Simulation summary

Compound	Space group	Theory	Optical reflectivity R at 450 nm [%]	Optical reflectivity R at 550 nm [%]	Optical reflectivity R at 633 nm [%]	Optical reflectivity R at 650 nm [%]
MoPt2Ge3	Pmc21	r²SCAN	47	47	49	49
Y2Pd3	Cmce, orthorhombic	r²SCAN	51	47	47	48
SrLa2Zn	P4/mmm	r²SCAN	61	55	58	60
La8AsSe4S3	R-3m	r2SCAN+rVV10	18	12	31	39
Gd3GaO	Pm-3m, cubic	r²SCAN	50	56	61	61
Ba5Sn3	I4/mcm	r²SCAN	38	45	46	46
Pd6Au2Si	Amm2, orthorhombic	r²SCAN	55	58	62	62
TiVP2	P-3m1, trigonal	r²SCAN	43	47	48	48
TiTaB4	I-4m2, tetragonal	r²SCAN	43	50	61	64
LaGa6	P4/nbm, tetragonal	r²SCAN	59	62	65	64
La3Pd3In2Sn	Amm2, orthorhombic	r²SCAN	47	52	51	51
Ga4Al3	C2/m, monoclinic	r²SCAN	90	90	90	89
Ca4RhPd2	R-3m, rhombohedral	r²SCAN	53	65	64	65
CaAu6Al	P4/mmm, tetragonal	r²SCAN	51	68	77	77
MgCoRhGa	F-43m, cubic	r²SCAN	52	62	64	64
LaAu2InGa	P4/nmm	r²SCAN	42	58	59	59